First-principles data

hybrid DFT (HSE06) gives Ge on Ga's site with added H near the interface of SiO2 on the polar faces of GaN (Ga-face GaN(0001)/SiO2, interface no. 1, 3.2 Å on the GaN side) (remark: one site in one model) a total spin moment in charge state +2 of 0.00 Bohr magnetons.